We ran HSE06 on GaAl4AsSb4 (R3m) (+3% biaxial strain in the (0001) plane) and found that its energy relative to the unstrained cell is 19.20 meV/atom and its mean in-plane stress, positive in tension is 3.445 GPa.
When YAlO3 (Pnma) (-1.6% biaxial strain in the (001) plane) is calculated with PBEsol, the energy relative to the unstrained cell is 5.993 meV/atom and the mean in-plane stress, positive in tension is -6.047 GPa.
When Sr3Sc2O6 (I4/mmm) (-1.2% biaxial strain in the (001) plane) is calculated with SevenNet-l3i5 (machine-learned potential), the energy relative to the unstrained cell is 2.858 meV/atom and the mean in-plane stress, positive in tension is -2.497 GPa.
When rhombohedral Pb5Se4Te (R-3m) (biaxially strained by +2% in the (0001) plane) is calculated with SevenNet-0 (machine-learned potential), the energy relative to the unstrained cell is 3.587 meV/atom and the mean in-plane stress, positive in tension is 0.989 GPa.
We ran r²SCAN on CdZnSeTe (R3m) (+1.6% biaxial strain in the (10-10) plane, other dimensions held) and found that its energy relative to the unstrained cell is 4.697 meV/atom and its mean in-plane stress, positive in tension is 1.766 GPa.
We ran MACE-MPA-0 (machine-learned potential) on γ-CsPbI3 (Pnma) (biaxially strained by +1% in the (001) plane) and found that its energy relative to the unstrained cell is 0.490 meV/atom and its mean in-plane stress, positive in tension is 0.158 GPa.
We ran PBEsol on rhombohedral Cd3ZnSeTe3 (R3m) (biaxially strained by -2.25% in the (10-10) plane) and found that its energy relative to the unstrained cell is 7.046 meV/atom and its mean in-plane stress, positive in tension is -1.627 GPa.
We ran LDA on O1-NiO2 (+1.6% uniaxial deformation along [1-100]) (remark: doubtful: it relaxed to a cell whose proportions differ from the given one's by over 8%) and found that its energy relative to the unstrained cell is 2.469 meV/atom and its uniaxial stress, positive in tension is 5.434 GPa.
When Sc2AlN3 (I4/mmm) (+1% biaxial strain in the (001) plane) is calculated with r²SCAN, the energy relative to the unstrained cell is 2.494 meV/atom and the mean in-plane stress, positive in tension is 3.985 GPa.
When tetragonal Ti2Ni (I4/mmm) (biaxially strained by +2.4% in the (001) plane) is calculated with EAM (force field), the energy relative to the unstrained cell is 2.161 meV/atom and the mean in-plane stress, positive in tension is 1.005 GPa.
We ran PET-OMat-S (machine-learned potential) on Ru2Al3 (I4/mmm) (+1% uniaxial strain along [100]) and found that its energy relative to the unstrained cell is 0.861 meV/atom and its uniaxial stress, positive in tension is 2.039 GPa.
We ran r²SCAN on InGa3PAs3 (R3m) (+3% uniaxial strain along [1-100]) and found that its energy relative to the unstrained cell is 7.051 meV/atom and its uniaxial stress, positive in tension is 3.196 GPa.
When corundum V2O3 (biaxially strained by -1% in the (11-20) plane) is calculated with r²SCAN (remark: doubtful), the energy relative to the unstrained cell is 0.828 meV/atom and the mean in-plane stress, positive in tension is -1.669 GPa.
When tetragonal Ba5In (P4/mmm) (biaxially strained by +1.2% in the (100) plane) is calculated with MACE-MPA-0 (machine-learned potential), the energy relative to the unstrained cell is 1.142 meV/atom and the mean in-plane stress, positive in tension is 0.276 GPa.
We ran rigid-ion Morse (force field) on NiAs-type BaO (biaxially strained by -3% in the (11-20) plane) and found that its energy relative to the unstrained cell is 11.18 meV/atom and its mean in-plane stress, positive in tension is -2.795 GPa.
We ran TM on rocksalt GaN (Fm-3m) (biaxially strained by -1% in the (111) plane) and found that its energy relative to the unstrained cell is 2.007 meV/atom and its mean in-plane stress, positive in tension is -4.511 GPa.
When Ca3ZnO4 (Cmmm) (-2.4% uniaxial strain along [001], other dimensions held) is calculated with LDA, the energy relative to the unstrained cell is 5.627 meV/atom and the uniaxial stress, positive in tension is -6.279 GPa.
We ran PBEsol on tetragonal CuAgB2S4 (I-4) (biaxially strained by +2.4% in the (100) plane) and found that its energy relative to the unstrained cell is 7.523 meV/atom and its mean in-plane stress, positive in tension is 3.375 GPa.
We ran SOGGA on In4P3Sb (Amm2) (+1.5% biaxial strain in the (100) plane) and found that its energy relative to the unstrained cell is 4.359 meV/atom and its mean in-plane stress, positive in tension is 1.700 GPa.
We ran rigid-ion Morse (force field) on monoclinic Sr2ZrTiO6 (C2/m) (biaxially strained by +0.8% in the (001) plane) and found that its energy relative to the unstrained cell is 1.578 meV/atom and its mean in-plane stress, positive in tension is 2.414 GPa.
When rhombohedral Mg3Zn2S3Se2 (R3m) (-2.25% uniaxial deformation along [1-100]) is calculated with r²SCAN, the energy relative to the unstrained cell is 2.421 meV/atom and the uniaxial stress, positive in tension is -1.480 GPa.
When rhombohedral MoSeTe (R3m) (ε_biax = +3% in the (0001) plane, all other strains zero) is calculated with rev-vdW-DF2, the energy relative to the unstrained cell is 21.38 meV/atom and the mean in-plane stress, positive in tension is 4.916 GPa.
We ran LDA on tetragonal Li2MgGeTe4 (I-4) (ε_biax = +2% in the (001) plane, all other strains zero) and found that its energy relative to the unstrained cell is 4.212 meV/atom and its mean in-plane stress, positive in tension is 1.071 GPa.
We ran HSE06 on trigonal Pt7Ni2 (P-31m) (biaxially strained by +2.4% in the (11-20) plane) (remark: doubtful) and found that its energy relative to the unstrained cell is 17.26 meV/atom and its mean in-plane stress, positive in tension is 7.861 GPa.